Simulation summary

GaN, Be$_\text{Ga}$-P$_\text{N}$ associate, charge 0, Cs symmetry, local vibrational mode: the 3rd highest of 6, mostly of atoms other than the defect's Be, in a phonon gap by PBEsol at r2SCAN's lattice (remark: its lab check passed, but had no case like this) -> harmonic wavenumber 431 cm-1
H at an O vacancy site in amorphous Sn Zn oxide with Sn and Zn in the atomic ratio 2:1, mean over sites by HSE06 (relaxed in HSE06) (remark: a learned potential made the glass; not checked against measurements; in r2SCAN it would probably ionise first at some sites) -> lowest single-hop barrier (charge +1, from H on metal to a hydroxyl) 1.08 eV
4H-SiC, point defect Ca$_\text{Si}$, 4H polytype, charge 0, spin 1, on the quasi-cubic site of Si, about Cs symmetry, nucleus: Si with 4 C at 1.86 to 1.91 Å, 1.86 Å from the atom with the most spin, mean of 4 alike by r2SCAN on HSE06 geometries (remark: the isotropic part lacks core polarization) -> isotropic ²⁹Si hyperfine coupling a 13.1 MHz, axial ²⁹Si hyperfine coupling b (A∥ = a + 2b) 0.30 MHz
Rh$_2$Si (Pnma), Co2Si-type structure, axes b < a < c, in shear on (101) along [010], other stresses relaxed by r2SCAN -> volume change (at 1.4% shear strain) 0.0 %, volume change (at 3.5% shear strain) 0.1 %, volume change (at 7% shear strain) 0.5 %, volume change (at 10.5% shear strain) 1.2 %, volume change (at 12.2% shear strain) 1.7 %, volume change (at 14% shear strain) 2.3 %
hydroxylated monoclinic HfO2(-111), with 2.3 terminal OH and 2.3 bridging OH per nm², reaction O-H* + O-Zr(NMe2)3* → (O)2Zr(NMe2)2* + HNMe2 (later ligand exchange; following O-H* + Zr(NMe2)4 → O-Zr(NMe2)3* + HNMe2; the grafted Zr is bonded to two O of the surface), 1.31 nm² cell by HSE06-D3(BJ)//r2SCAN+rVV10 (remark: r2SCAN+rVV10 missed its lab check on barriers; other bonds change too) -> reverse barrier (from the adsorbed products) 0.80 eV
OH-terminated α-cristobalite SiO$_2$(101) with 4.9 single Si-OH groups per nm², band of the torsion of OH2 bonded to La (mixed with the torsion of OH bonded to Si; one mode per cell) at the reacting site before the step La-O-H* + HfCl4 → La-O-HfCl3* + HCl (earlier: LaCp3 binds at O-H and loses Cp as CpH, then H2O replaces the grafted group's Cp with OH, releasing CpH (twice)), 1.6 nm² cell by rev-vdW-DF2 (remark: not checked against measurements; other bonds also changed, which the equation doesn't show; less sure, as it couples to atoms that were held) -> infrared intensity (per cell, field normal to the surface) 4.5 km/mol
wurtzite GaN alloyed with In at 16.7% of the cation sites, (0001) film at +1% biaxial strain, one quasi-random Ga40In8N48 cell, uniform polarization reversal through the layered hexagonal structure by r2SCAN (remark: the same calculation in r2SCAN+rVV10 missed its lab check; real films switch at far lower fields) -> intrinsic coercive field from the path's steepest slope (forward) 40.5 MV/cm, intrinsic coercive field from the path's steepest slope (backward) 40.4 MV/cm
clean (101)-oriented anatase-type TiO$_2$ surface, Cl atom (bonded to Cl) of intact adsorbed Cl2, coverage 0.86 per nm² by r2SCAN ΔSCF on r2SCAN+rVV10 geometries (remark: not checked against measurements) -> initial-state part of the Cl 2p3/2 shift (relative to Cl bonded to Cl in gaseous Cl2) 0.59 eV
excess chlorine atom in a-Ta$_{50}$C$_{25}$N$_{25}$, in one cell, at the most stable site, with nearby atoms Ta 2.44, Ta 2.55, Ta 2.56, Ta 2.76 Å away by r2SCAN (remark: a most stable site has a host atom moved to another place, and a lower one may have been missed; a learned potential made the glass) -> Bader charge of Cl -0.80 e, rough partial volume of Cl 23.0 Å³, largest displacement of a host atom (one of N) 1.61 Å
the gas-phase protolysis SiBr4 + (CH3)3CNH2 → SiBr3NHC(CH3)3 + HBr by ωB97X-D3(BJ) -> reaction entropy at 298 K and 1 bar -13.1 J/(mol K), zero-point contribution to the reaction enthalpy -11.4 kJ/mol
cubic ZnS, point defect Mg$_\text{Zn}$ by DD-RSH-CAM -> only stable charge 0.00 e
clean Al(111), ordered monolayer of the alkyne C12H5F17 (R-C≡CH → RCC* + ½ H2, R = 1H,1H,2H,2H-perfluorodecyl), 2.42 molecules per nm², 1 per cell by BEEF-vdW on rev-vdW-DF2 geometries (remark: this kind of calculation missed its lab check; such changes were mostly too negative; a thicker slab binds a little more weakly) -> change in work function on coating 0.15 eV
parallel-aligned MgI$_2$ homobilayer with AbC/AbC registry, sites lettered from the bottom, anions in capitals by rev-vdW-DF2 (remark: not checked against measurements; sensitive to the choice of valence shells) -> interlayer spacing between the facing atomic planes 3.498 Å
HfC (Fm$\bar{3}$m), gold diffusing by the vacancy mechanism, on Hf's site, paired with a vacancy of Hf by RPBE on r2SCAN geometries (remark: the same calculation in r2SCAN missed its lab check; an upper bound; a lower path may be missing) -> activation energy of diffusion at a fixed vacancy concentration 1.49 eV
initially bare ZrN(100), after adsorbing 2.4 F per nm², 0.84 nm² cell by RPBE//r2SCAN+rVV10 -> work function 3.66 eV, change in work function from the unmodified surface 1.53 eV
uncovered (110) surface of SnO$_2$ with the rutile structure, ordered monolayer of the carboxylic acid C12H24O2 (R-COOH → RCOO* + H*, R = undecyl, H* on a surface anion) by BEEF-vdW on rev-vdW-DF2 geometries (remark: this kind of calculation missed its lab check; sensitive to the slab's thickness; at one density or more, not every molecule is bonded to the surface; at one density or more, protons moved, so the layer isn't quite the equation's product) -> packing density with the lowest energy per molecule (out of 2.33, 3.11 and 4.66) 2.33 molecules/nm²